* Ta2Mn3Ni (P63/mmc): HSEsol mean atomic volume 12.4 Å3/atom
* GaInSc₂N₄ (Pmmm), neutral V(Sc) center, 32 atoms per supercell: r²SCAN+D3(BJ) (remark: doubtful: the moment doesn't fit the electron count, so bands are partly filled on this k-mesh) total magnetization of the cell 2.796 μ_B, maximum local spin moment 0.332 μ_B
* AlGa₃In₂P₄Sb₂ (Cm): r2SCAN meta-GGA ΔH_mix relative to In₅AlP₄Sb₂ (Cm) and Ga₅AlP₄Sb₂ (Cm) 12.41 meV atom⁻¹
* Hg₂CdSe₂Te (Cmc2₁): DFT (PBEsol) bulk modulus 47 GPa
* SnFeMnTa (F4̄3m): DFT (PBEsol) mean atomic volume 13.9 Å3/atom
* (110)-oriented GaZn₂Au surface (P4/mmm), 12.3 Å thick layer: WC (remark: doubtful: it includes the strain energy of another functional's geometry) surface energy 0.58 J m-2
* Y₅S₆ (C2/m): r²SCAN+SOC average DOS within approximately ±0.4 eV of the Fermi level 0.346 states/eV per atom
* ordered Cd₀.₂₅Hg₀.₇₅Te (P4̄m2), Zn(Hg) center (site 2 of 2), 1 out of 12: HSE06 hybrid DFT calculated maximum bandgap in the neighbourhood of the Fermi energy 0.394 eV, calculated gap between the highest occupied and lowest unoccupied levels 0.394 eV